We ran HSEsol on In2CS [I-42d] and found that its electron band mass is 0.12 mₑ.